Computed values

When a surface Si atom (bonded to O and 2 Ge, and to F of the adsorbate; 0.7 Å below the adsorbate-free surface's top heavy atom) beside reacted SF6 (split into F4S (with no bond to the surface) and 2 × F (on Si)) on Si0.5Ge0.5(100) surface with OH bound to the Si atom and H to the Ge atom of each dimer, on alternating sides of the row (areal coverage of 0.82 per square nanometer) is calculated with r²SCAN ΔSCF on r²SCAN+rVV10 geometries (remark: its lab check passed, but had no case like this; one random arrangement of the alloy; other products may be lower), the Si 2p3/2 binding energy (referenced to the vacuum level of the adsorbate-free surface, calibrated to one measured line) is 105.72 eV, the silicon 2p3/2 core-electron binding energy shift (ΔCEBE) from the same level in the substrate is 2.08 eV, the initial-state contribution to the Si 2p3/2 core-level shift relative to the substrate peak is 1.34 eV and the final-state (screening) contribution to the Si 2p3/2 binding energy shift from the substrate line is 0.74 eV.
When a surface Si atom (bonded to 4 Ni and Si, and to C of the adsorbate; 0.1 Å above the adsorbate-free surface's top heavy atom; one of 2 alike) beside intact adsorbed CpH on bare NiSi (010) substrate (Pnma axes, b < a, c) (areal coverage of 0.89 per square nanometer) is calculated with r²SCAN ΔSCF on r²SCAN+rVV10 geometries (remark: its lab check passed, but had no case like this; the thin slab distorts; the surface is metastable, as it has a lower form), the Si 2p3/2 binding energy (referenced to the Fermi level, calibrated to one measured line) is 99.26 eV, the silicon 2p3/2 core-electron binding energy shift (ΔCEBE) from the same level in the substrate is -0.31 eV, the initial-state contribution to the Si 2p3/2 core-level shift relative to the substrate peak is -0.40 eV and the final-state (screening) contribution to the Si 2p3/2 binding energy shift from the substrate line is 0.09 eV.
When a surface Si atom (bonded to 4 N; 0.6 Å below the adsorbate-free surface's top heavy atom; one of 3 alike) beside intact adsorbed EtOH on adsorbate-free β-Si3N4(10-10) (areal coverage of 0.76 per square nanometer) is calculated with HSE06 ΔSCF on r²SCAN+rVV10 geometries (remark: its lab check passed, but had no case like this; a bond of the surface opens), the Si 2p3/2 binding energy (referenced to the vacuum level of the adsorbate-free surface, calibrated to one measured line) is 108.43 eV and the silicon 2p3/2 core-electron binding energy shift (ΔCEBE) from the same level in the substrate is 0.99 eV.
We ran PBEsol ΔSCF on r²SCAN+rVV10 geometries on a Si atom (bonded to 3 Cl and Si) of intact adsorbed Si2Cl6 on (2×1)-reconstructed Si(100) surface with one Si–NH2 and one Si–H per dimer, all Si–NH2 on the same side of the row (areal coverage of 0.85 per square nanometer) (remark: its lab check passed, but had no case like this) and found that its Si 2p3/2 binding energy (referenced to the vacuum level of the adsorbate-free surface, calibrated to one measured line) is 106.22 eV and its silicon 2p3/2 core-electron binding energy shift (ΔCEBE) from the same level in the substrate is 2.83 eV.
We ran PBEsol ΔSCF on r²SCAN+rVV10 geometries on a surface Si atom (bonded to 3 Si and 4 Ti, and to O of the adsorbate; level with the adsorbate-free surface's top heavy atom) beside intact adsorbed SO2 on clean C54-TiSi2(001) slab (areal coverage of 0.64 per square nanometer) (remark: its lab check passed, but had no case like this; the thin slab distorts; the surface is metastable, as it has a lower form; at best metastable, as a reacted form is lower) and found that its Si 2p3/2 binding energy (referenced to the Fermi level, calibrated to one measured line) is 99.91 eV and its silicon 2p3/2 core-electron binding energy shift (ΔCEBE) from the same level in the substrate is 0.75 eV.